{"formula": "amorphous Al25.1Zr12.4O62.5", "xc": "r2SCAN+rVV10", "remark": "a learned potential made the glass", "dens. [g cm⁻³]": 4.137, "Young modulus [GPa]": 154, "average coordination number of the cations": 5.29, "average nearest-neighbor bond length [Å]": 1.945, "formation energy relative to the pure elements [eV atom⁻¹]": -3.37}
{"formula": "amorphous Zn17.2Sn12.7Ga9In2O59.1", "xc": "r2SCAN+rVV10", "remark": "a learned potential made the glass", "dens. [g cm⁻³]": 6.053, "Young modulus [GPa]": 114, "average coordination number of the cations": 4.95, "average nearest-neighbor bond length [Å]": 2.011, "formation energy relative to the pure elements [eV atom⁻¹]": -1.74}
{"formula": "amorphous La50Al40Hf10 oxynitride with 31% N", "xc": "r2SCAN+rVV10", "remark": "a learned potential made the glass", "dens. [g cm⁻³]": 5.662, "Young modulus [GPa]": 96.6, "average coordination number of the cations": 5.36, "average nearest-neighbor bond length [Å]": 2.263, "formation energy relative to the pure elements [eV atom⁻¹]": -2.85}
{"formula": "amorphous Ta21.2Ti8.6O70.2", "xc": "r2SCAN+rVV10", "remark": "a learned potential made the glass", "dens. [g cm⁻³]": 6.706, "Young modulus [GPa]": 94.6, "average coordination number of the cations": 5.57, "average nearest-neighbor bond length [Å]": 1.952, "formation energy relative to the pure elements [eV atom⁻¹]": -3.08}
{"formula": "amorphous In29.1W6.8O64.1", "xc": "r2SCAN+rVV10", "remark": "a learned potential made the glass", "dens. [g cm⁻³]": 6.956, "Young modulus [GPa]": 91.2, "average coordination number of the cations": 5.66, "average nearest-neighbor bond length [Å]": 2.107, "formation energy relative to the pure elements [eV atom⁻¹]": -1.91}
{"formula": "amorphous germanium-tellurium-selenium (32 at.% Ge, 25.8 at.% Te and 42.2 at.% Se)", "xc": "a learned potential", "dens. [g cm⁻³]": 4.562, "number density n [atoms/nm³]": 30.69, "⟨CN⟩": 2.672}
{"formula": "amorphous Zn18.8In14.4Ga10.5O56.2", "xc": "r2SCAN+rVV10", "remark": "a learned potential made the glass", "dens. [g cm⁻³]": 6.012, "Young modulus [GPa]": 100, "average coordination number of the cations": 4.74, "average nearest-neighbor bond length [Å]": 2.039, "formation energy relative to the pure elements [eV atom⁻¹]": -1.74}
{"formula": "amorphous Si65B35 oxynitride with 55% N", "xc": "r2SCAN+rVV10", "remark": "a learned potential made the glass", "dens. [g cm⁻³]": 2.523, "Young modulus [GPa]": 140, "average coordination number of the cations": 3.62, "average nearest-neighbor bond length [Å]": 1.621, "formation energy relative to the pure elements [eV atom⁻¹]": -1.73}
{"formula": "amorphous Al15Ta10.6Hf8.5O65.9", "xc": "r2SCAN+rVV10", "remark": "a learned potential made the glass", "dens. [g cm⁻³]": 6.682, "Young modulus [GPa]": 135, "average coordination number of the cations": 5.44, "average nearest-neighbor bond length [Å]": 1.954, "formation energy relative to the pure elements [eV atom⁻¹]": -3.27}
{"formula": "amorphous germanium-arsenic-selenium-sulfur (13 at.% Ge, 26 at.% As, 35 at.% Se and 26 at.% S)", "xc": "r2SCAN+rVV10", "remark": "a learned potential made the glass", "dens. [g cm⁻³]": 3.762, "Young modulus [GPa]": 14.9, "CN_avg": 2.52, "average nearest-neighbor bond length [Å]": 2.350, "formation energy relative to the pure elements [eV atom⁻¹]": -0.131}
{"formula": "iron-cobalt-gallium-tantalum glass (61 at.% Fe, 14 at.% Co, 14 at.% Ga and 11 at.% Ta)", "xc": "r2SCAN meta-GGA", "remark": "a learned potential made the glass", "dens. [g cm⁻³]": 9.315, "CN_avg": 12.4, "average nearest-neighbor bond length [Å]": 2.624, "formation energy relative to the pure elements [eV atom⁻¹]": 0.0498}
{"formula": "amorphous Hf9.6Zr9.6Ta8.9Ti3.8O68.2", "xc": "r2SCAN+rVV10", "remark": "a learned potential made the glass", "dens. [g cm⁻³]": 7.084, "Young modulus [GPa]": 117, "average coordination number of the cations": 6.06, "average nearest-neighbor bond length [Å]": 2.058, "formation energy relative to the pure elements [eV atom⁻¹]": -3.43}
{"formula": "amorphous silicon-tellurium-sulfur (5 at.% Si, 50 at.% Te and 45 at.% S)", "xc": "r2SCAN+rVV10", "remark": "a learned potential made the glass", "dens. [g cm⁻³]": 4.251, "Young modulus [GPa]": 16.2, "CN_avg": 2.27, "average nearest-neighbor bond length [Å]": 2.493, "formation energy relative to the pure elements [eV atom⁻¹]": 0.0203}
{"formula": "amorphous Sn25.7Zn11.5O62.8", "xc": "r2SCAN+rVV10", "remark": "a learned potential made the glass", "dens. [g cm⁻³]": 6.309, "Young modulus [GPa]": 118, "average coordination number of the cations": 5.42, "average nearest-neighbor bond length [Å]": 2.048, "formation energy relative to the pure elements [eV atom⁻¹]": -1.71}
{"formula": "amorphous Zn27In15.7Sn2.2O55.1", "xc": "r2SCAN+rVV10", "remark": "a learned potential made the glass", "dens. [g cm⁻³]": 6.154, "Young modulus [GPa]": 97.0, "average coordination number of the cations": 4.72, "average nearest-neighbor bond length [Å]": 2.060, "formation energy relative to the pure elements [eV atom⁻¹]": -1.63}
{"formula": "cobalt-boron-phosphorus glass (68 at.% Co, 16 at.% B and 16 at.% P)", "xc": "r2SCAN meta-GGA", "remark": "a learned potential made the glass", "dens. [g cm⁻³]": 7.803, "CN_avg": 11.5, "average nearest-neighbor bond length [Å]": 2.393, "formation energy relative to the pure elements [eV atom⁻¹]": -0.122}
{"formula": "amorphous In25.9Sn6.9Al5.8O61.4", "xc": "r2SCAN+rVV10", "remark": "a learned potential made the glass", "dens. [g cm⁻³]": 6.371, "Young modulus [GPa]": 118, "average coordination number of the cations": 5.56, "average nearest-neighbor bond length [Å]": 2.096, "formation energy relative to the pure elements [eV atom⁻¹]": -1.99}
{"formula": "amorphous Ti15.1Al12.7Ta6.5O65.6", "xc": "r2SCAN+rVV10", "remark": "a learned potential made the glass", "dens. [g cm⁻³]": 4.713, "Young modulus [GPa]": 133, "average coordination number of the cations": 5.26, "average nearest-neighbor bond length [Å]": 1.906, "formation energy relative to the pure elements [eV atom⁻¹]": -3.20}
{"formula": "amorphous antimony-tellurium-sulfur (10 at.% Sb, 72 at.% Te and 18 at.% S)", "xc": "r2SCAN+rVV10", "remark": "a learned potential made the glass", "dens. [g cm⁻³]": 5.312, "Young modulus [GPa]": 19.6, "CN_avg": 2.33, "average nearest-neighbor bond length [Å]": 2.735, "formation energy relative to the pure elements [eV atom⁻¹]": 0.0585}
{"formula": "amorphous Al56Hf44 oxynitride with 13% N", "xc": "r2SCAN+rVV10", "remark": "a learned potential made the glass", "dens. [g cm⁻³]": 6.545, "Young modulus [GPa]": 160, "average coordination number of the cations": 5.29, "average nearest-neighbor bond length [Å]": 1.973, "formation energy relative to the pure elements [eV atom⁻¹]": -3.17}
{"formula": "amorphous In69Sn19Ga12 oxide", "xc": "r2SCAN+rVV10", "remark": "a learned potential made the glass", "dens. [g cm⁻³]": 6.669, "Young modulus [GPa]": 110, "average coordination number of the cations": 5.58, "average nearest-neighbor bond length [Å]": 2.115, "formation energy relative to the pure elements [eV atom⁻¹]": -1.80}
{"formula": "amorphous germanium-arsenic-antimony-selenium (27 at.% Ge, 13 at.% As, 20 at.% Sb and 40 at.% Se)", "xc": "r2SCAN+rVV10", "remark": "a learned potential made the glass", "dens. [g cm⁻³]": 4.979, "Young modulus [GPa]": 25.8, "CN_avg": 2.90, "average nearest-neighbor bond length [Å]": 2.539, "formation energy relative to the pure elements [eV atom⁻¹]": -0.0665}
{"formula": "amorphous Co57Fe28B8Zr7", "xc": "r2SCAN meta-GGA", "remark": "a learned potential made the glass", "dens. [g cm⁻³]": 8.092, "CN_avg": 12.4, "average nearest-neighbor bond length [Å]": 2.544, "formation energy relative to the pure elements [eV atom⁻¹]": 0.0106}
{"formula": "amorphous Sn22.4Al13.1O64.5", "xc": "r2SCAN+rVV10", "remark": "a learned potential made the glass", "dens. [g cm⁻³]": 5.582, "Young modulus [GPa]": 137, "average coordination number of the cations": 5.45, "average nearest-neighbor bond length [Å]": 1.987, "formation energy relative to the pure elements [eV atom⁻¹]": -2.22}